{"formula": "heavily tin-doped GaSb (F-43m, 1.1×10²¹ dopant atoms/cm³ on 6.25% of the gallium sites)", "case": "without spin-orbit coupling, r2SCAN+rVV10 cell size and shape kept as before doping, periodically spaced neutral dopants", "xc": "DFT-r2SCAN", "remark": "not checked against measurements; the sampled k-points may miss some valleys", "Fermi level above the conduction band edge (undoped host with as many electrons in jellium) [eV]": 0.645}
{"formula": "individual Al adatom on Rh(111) at +1.5% (tensile) in-plane biaxial strain", "xc": "r²SCAN+rVV10", "remark": "this method missed its lab check on metal adatoms; the slab's magnetism may be an artefact", "adsorption energy from the free atom (negative if bound) [eV]": -4.842}